- LiIn3O2 in R-3m: PBEsol (remark: doubtful) unit-cell parameter c 7.452 Å
- beta-trigermanium tetranitride, uniaxial strain ε = +1.5% along [1-100]: PBEsol unit-cell parameter c 3.079 Å, calculated density 5.216 g/cm³, nearest-neighbor distance averaged over all atoms 1.840 Å, shortest Ge–neighbor distance in the first coordination shell 1.838 Å, longest center-to-vertex distance in the Ge coordination polyhedron 1.859 Å, mean transverse normal strain -0.450 % [expt.: unstrained Ge3N4 (phase not stated): density = 5.2 g/cm³; unstrained Ge3N4 (β, P63/m): a = 8.028, c = 3.077 Å]
- Sr2HfTiO6 in I4/m, no. 87, biaxially strained by +2% in the (110) plane: PBEsol unit-cell parameter c 8.211 Å, calculated density 6.359 g/cm³, nearest-neighbor distance averaged over all atoms 2.112 Å, shortest Sr–neighbor distance in the first coordination shell 2.624 Å, longest center-to-vertex distance in the Sr coordination polyhedron 3.156 Å, strain perpendicular to the (110) plane -1.079 %
- KZnLuH6 in P3m1, no. 156: PBEsol (remark: doubtful) unit-cell parameter c 4.129 Å
- ZrGeSi4N8 in R3m, +1% biaxial strain in the (11-20) plane: PBE unit-cell parameter c 14.47 Å, calculated density 4.666 g/cm³, nearest-neighbor distance averaged over all atoms 1.873 Å, shortest Si–neighbor distance in the first coordination shell 1.759 Å, longest center-to-vertex distance in the Si coordination polyhedron 2.021 Å, strain perpendicular to the (11-20) plane -0.468 %
- AlVO4 (aluminium orthovanadate) in I-4m2, no. 119, biaxially strained by +0.5% in the (100) plane: PBE unit-cell parameter c 9.197 Å, calculated density 3.742 g/cm³, nearest-neighbor distance averaged over all atoms 1.883 Å, shortest V–neighbor distance in the first coordination shell 1.874 Å, longest center-to-vertex distance in the V coordination polyhedron 1.891 Å, strain perpendicular to the (100) plane -0.321 %
- zircon-type hafnium(IV) silicate, uniaxial strain ε = +1.2% along [100]: PBE unit-cell parameter c 5.993 Å, calculated density 6.713 g/cm³, nearest-neighbor distance averaged over all atoms 1.723 Å, shortest O–neighbor distance in the first coordination shell 1.640 Å, longest center-to-vertex distance in the O coordination polyhedron 1.641 Å, mean transverse normal strain -0.197 % [expt.: unstrained HfSiO4 (hafnon, I41/amd): a = 6.57, c = 5.96 Å; unstrained HfSiO4 (hafnon, zircon type, I41/amd): density = 7 g/cm³]
- AgBiO2 in P4mm, no. 99, 1.5 GPa: PBEsol (remark: doubtful) unit-cell parameter c 3.576 Å
- Pt2CuIn in P4/mmm, no. 123, uniaxial strain ε = -2% along [100]: PBE unit-cell parameter c 3.869 Å, calculated density 14.94 g/cm³, nearest-neighbor distance averaged over all atoms 2.778 Å, shortest Pt–neighbor distance in the first coordination shell 2.778 Å, longest center-to-vertex distance in the Pt coordination polyhedron 2.858 Å, mean transverse normal strain 0.800 %
- CdZn5S5Se in P3m1, no. 156, biaxially strained by -1.6% in the (10-10) plane: PBE unit-cell parameter c 19.10 Å, calculated density 4.412 g/cm³, nearest-neighbor distance averaged over all atoms 2.363 Å, shortest Se–neighbor distance in the first coordination shell 2.430 Å, longest center-to-vertex distance in the Se coordination polyhedron 2.454 Å, strain perpendicular to the (10-10) plane 1.377 %
- GeSiO4 in I-4, +1.2% biaxial strain in the (110) plane: r2SCAN unit-cell parameter c 7.549 Å, calculated density 2.920 g/cm³, nearest-neighbor distance averaged over all atoms 1.642 Å, shortest Si–neighbor distance in the first coordination shell 1.622 Å, longest center-to-vertex distance in the Si coordination polyhedron 1.623 Å, strain perpendicular to the (110) plane -0.615 %
- LiPrTl2 in R-3m, no. 166, biaxially strained by -1.2% in the (10-10) plane: PBE unit-cell parameter c 12.82 Å, calculated density 8.871 g/cm³, nearest-neighbor distance averaged over all atoms 3.196 Å, shortest Li–neighbor distance in the first coordination shell 3.186 Å, longest center-to-vertex distance in the Li coordination polyhedron 3.301 Å, strain perpendicular to the (10-10) plane 0.731 %
- BiF5 (bismuth(V) fluoride) in I4/m, no. 87: PBE+D3(BJ) unit-cell parameter c 4.336 Å, calculated density 5.228 g/cm³, nearest-neighbor distance averaged over all atoms 2.020 Å [expt.: a = 6.565, c = 4.23 Å (tetragonal), density = 5.4 g/cm³ (tetragonal)]
- Ba3Ru2O7 in I4/mmm, no. 139, uniaxial strain ε = +2% along [001]: PBEsol unit-cell parameter c 21.75 Å, nearest-neighbor distance averaged over all atoms 2.184 Å
- MoRu in P-6m2, no. 187, uniaxial strain ε = -1% along [11-20]: PBEsol unit-cell parameter c 4.408 Å, calculated density 11.47 g/cm³, nearest-neighbor distance averaged over all atoms 2.710 Å, shortest Mo–neighbor distance in the first coordination shell 2.710 Å, longest center-to-vertex distance in the Mo coordination polyhedron 2.744 Å, mean transverse normal strain 0.321 %
- GeZnO2 in P4mm: r²SCAN+rVV10 (remark: doubtful) unit-cell parameter c 4.182 Å